DFT results

| formula | symmetry | system | functional | remark | result |
|---|---|---|---|---|---|
| short-circuited W(110)/Pca2_1-ZrO$_{2}$(001)/W(110) heterostructure | - | 8 cation planes thick, bcc W strained to fit the film, abrupt single-domain model, polarization counted from cubic fluorite, with 1/2 F added for each outermost cation at its top interface, polarized toward the top interface, at the interface that the polarization points toward | r²SCAN+rVV10 | not checked against measurements | interlayer spacing between the last cation layer of the film and the first electrode layer 2.77 Å; first-layer buckling of the electrode 0.43 Å; net Bader charge on the half of the electrode adjacent to the interface 1.80 e/nm²; average Bader charge per F atom in the film's outermost F layer -0.81 e; average Bader charge per O atom in the film's outermost O layer -1.26 e; Δz$_{max}$ of the film's F beyond its outermost cations 0.59 Å |
| reconstructed clean monoclinic HfO$_{2}$(001) after O → 2 Cl replacement at a density of 2.8 per nm² | - | recoil ejection of HfCl from the surface, kick along the outward normal to the group HfCl as a whole with ligands that it shared with its neighbours, which has 5 Hf-O, 1 Hf-Cl and 1 Cl-Hf bonds to the surface and whose Hf lies 3.62 Å below the highest atom, 1.06 nm² cell at 0 K | DFT-r2SCAN | - | mean length of its Hf–O bonds with the surface prior to the kick 2.20 Å; initial length of the Hf–Cl bond to the surface 2.89 Å; initial length of the Cl–Hf bond to the surface 2.57 Å; Hf-Cl bond distance internal to the group, pre-kick 2.59 Å; Q$_{Bader}$(group) before recoil 1.88 e; net Bader charge of the kicked hafnium atom prior to recoil 2.56 e |
| a single Mn adatom on Ru(0001) under 3% of biaxial compression | - | - | r²SCAN+rVV10 | - | nearest-neighbor Ru distance at the lowest-energy site 2.54 Å; adsorption height at the most stable site, measured from the clean surface's topmost atom 2.02 Å; Bader charge at the most stable site 0.63 e; adatom local spin magnetic moment, magnitude, by Hirshfeld analysis at the energetically most favourable site 4.43 μ_B; hcp versus fcc hollow energy difference, hcp minus fcc -0.091 eV |
| uncovered (111) face of rhodium | - | gain peak (mostly the umbrella of CH3 bonded to Si) in the infrared difference spectrum (after less before, reacting groups only, field normal to the surface, 20 cm-1 line width) of the step SiMe3(NMe2) → SiMe3* + NMe2*, 1.0 nm² cell | r²SCAN+rVV10 | not checked against measurements; the product may have lower forms | increase in I$_{IR}$ per cell, reported as one line of the same peak amplitude 2.9 km/mol |
| amorphous In-Ga-Zn oxide (In:Ga:Zn = 3:1:1) | - | In atom (neighbours O at 2.13, 2.13, 2.16, 2.20 and 2.31 Å; H at 2.02 Å; nearest metal Ga at 3.02 Å; 2.02 Å from the defect) at an O vacancy holding one H (charge -1; as H on metal; the missing O was bonded to 4 In; nearest metals In at 2.2 Å, In at 2.3 Å, In at 2.5 Å, In at 2.6 Å and Ga at 3.5 Å) | DFT-r2SCAN | not checked against measurements; a learned potential made the glass; it may ionize in a larger cell; metals trap two of the electrons, and in HSE06 such forms are almost never as stable as charge +1; without the cell's charged background, about 0.2 eV higher per unit of positive charge; with the core hole its sign may differ | initial-state In 1s core-level binding energy shift relative to the In average in the defect-free film 0.44 eV; defect-induced initial-state shift in the In 1s binding energy of the same atom 0.41 eV |
| amorphous oxide with a metal composition of In:Ga:Zn = 2:3:1 | - | O atom (bonded to 1 In and 2 Ga; 2.41 Å from the defect) at an O vacancy (charge +2; the missing O was bonded to 2 In and 2 Ga; nearest metals Ga at 2.1 Å, In at 2.3 Å, Ga at 2.4 Å, In at 2.7 Å and Ga at 3.3 Å) | DFT-r2SCAN | not checked against measurements; a learned potential made the glass; without the cell's charged background, about 0.2 eV higher per unit of positive charge; with the core hole its sign may differ | initial-state O 1s core-level binding energy shift relative to the O average in the defect-free film 0.31 eV; defect-induced initial-state shift in the O 1s binding energy of the same atom 0.27 eV |
| OH-terminated α-cristobalite SiO$_{2}$(101) with 4.9 OH nm⁻² as single silanols | - | reaction O-Ta(NMe2)4* + H2O2 → O-Ta(NMe2)3(OOH)* + HNMe2 (co-reactant's ligand exchange; following O-H* + Ta(NMe2)5 → O-Ta(NMe2)4* + HNMe2; the grafted Ta is bonded to one O of the surface), 1.63 nm² cell | rev-vdW-DF2//r²SCAN+rVV10 | not checked against measurements | E(pre-reaction complex) − E(surface) − E(gas-phase reactant) -0.73 eV; E(separated products) − E(separated reactants) -0.45 eV; E(separated products) − E(separated reactants) at the best site found -0.84 eV; E(adsorbed products before desorption) − E(separated reactants) -1.65 eV; desorption energy of the gaseous byproduct 1.20 eV |
| O-vacancy defect in an a-In-Ga-O film composition of In:Ga = 1:2 (atomic) | - | 180-atom sample no. 4 | DD-PBE0 + transition-state theory with r²SCAN prefactors | a learned potential made the glass; not checked against measurements; corrected for the glass's own relaxation | log10 of the defect diffusivity in cm²/s, charge +2, 100 °C -21.6; log10 of the defect diffusivity in cm²/s, charge +2, 200 °C -17.1; log10 of the defect diffusivity in cm²/s, charge +2, 300 °C -14.2; log10 of the defect diffusivity in cm²/s, charge +2, 400 °C -12.2 |
| Ge-I | - | indium-vacancy complex, net spin 1 μB at charge 0 and 0 μB at charge -1 | DFT-HSE06 | it has rearranged away from the named sites; a lower electronic state was found; the spin is unsure; depends on the cell's size; such energies were too low in their lab check | classical (Franck-Condon) emission energy for radiative electron capture at charge 0 0.64 eV; vertical photoionization energy for electron emission from charge state -1 0.68 eV; vertical emission energy for radiative hole capture at charge state -1 0.11 eV; vertical excitation energy from the VBM to the defect level, initial charge state 0 0.15 eV |
| HCOO(ads) on Mo(110) with an initial acetylacetonate coverage of 2.3 per nm² | - | 1.75 nm² cell, acac: acetylacetonate | RPBE//rev-vdW-DF2 | the same calculation in rev-vdW-DF2 missed its lab check on clean surfaces; the layer has a lower arrangement that the search missed | ΔE$_{f}$ (vs. H$_{2}$O(g), CH$_{4}$(g), H$_{2}$(g)) 1.71 eV |
| amorphous oxide with a metal composition of In:Ga:Zn = 1:1:2 | - | O atom (bonded to 1 In, 1 Ga and 1 Zn at 1.81 to 2.02 Å), defect-free, quenched sample 8 | LAK on r²SCAN geometries | such values missed their lab check; a learned potential made the glass | ¹⁷O quadrupole coupling constant (C_Q) 4.94 MHz |
| cubic ZnS | - | complex of sodium at the zinc position and a zinc vacancy, charge -1, atom: S with 1 S at 2.11 Å, 2 Zn at 2.40 Å and 1 Na at 2.61 Å, 2.0 Å from the defect | DFT-r2SCAN | - | S Bader charge q (ground state) -0.55 e; Bader charge difference Δq of S (defective minus pristine crystal) 0.39 e |
| 2H-WSe$_{2}$ | - | complex of niobium at the tungsten position and phosphorus at the selenium position, 2H polytype, at the measured lattice, charge 0 | DFT-r2SCAN | such values missed their lab check, which had only other elements | initial-state contribution to the W 4f XPS binding-energy shift from the pristine crystal, averaged over 2 atoms 2.6 Å from the defect centre -0.32 eV; initial-state Se 3d BE shift vs. pristine bulk (one atom, 2.6 Å from defect center) -0.42 eV; initial-state contribution to the Se 3d XPS binding-energy shift from the pristine crystal, averaged over 2 atoms 2.7 Å from the defect centre -0.30 eV; mean Se 3d BE shift vs. defect-free bulk in the initial-state approximation (2 atoms 3.5 Å from the defect centre, lower-valued of 2 groups at this distance) -0.36 eV; Se 3d BE(defective) − BE(pristine), initial state only, 2-atom mean for the higher-valued of 2 kinds of site at 3.5 Å from the defect centre -0.11 eV; initial-state W 4f BE shift vs. pristine bulk (one atom, 3.5 Å from defect center) -0.13 eV |
| α-Al2O3 | R-3c | Si on Al's site, net spin 1 μB at charge 0 and 0 μB at charge -1, in a metastable form at charge -1 | DD-r²SCAN | one charge is never the lowest (negative U) | generalized coordinate change ΔQ, charge states 0/-1 1.79 amu^½ Å; max. atomic displacement, 0/-1 0.18 Å |
| Ga dangling bond back-bonded to three N atoms near the interface of SiO$_{2}$ on the polar faces of Al$_{0.25}$Ga$_{0.75}$N | - | 0.6 Å into the Al0.25Ga0.75N from interface 1, the metal face, (0001), of Al0.25Ga0.75N against SiO2, total charge 0, reaction: Ga-H + HF → Ga-F + H2 | DFT-r2SCAN | one path at one site in one model; may include a change elsewhere in the stack; not checked against measurements | asymptotic reaction energy (separated reactants to separated products) -0.79 eV |
| bare Au(100) following chlorine adsorption, 17.8 × 10¹⁴ cm⁻² Cl added | - | removal of one surface atom as AuCl2(g), 1.34 nm² cell | RPBE//r²SCAN+rVV10 | not checked against measurements; a lower structure may exist; a rebuilt layer, which a real surface needn't reach; an upper bound | energy cost of removal at the easiest site found, with any ligands abstracted from the surface -0.18 eV |